At the DFT (PBE) level, SbNbO4 [P4/mmm] (remark: doubtful: it includes the strain energy of another functional's geometry) shows a heat of formation of -1.8 eV/atom.

At the DFT (PBE) level, BaSrTi2O6 [Fm-3m] (-0.75% biaxial strain in the (001) plane) shows an energy difference ΔE with respect to the unstrained lattice of 1.673 meV atom⁻¹ and an average of the two in-plane principal stresses (tension taken as positive) of -2.564 GPa.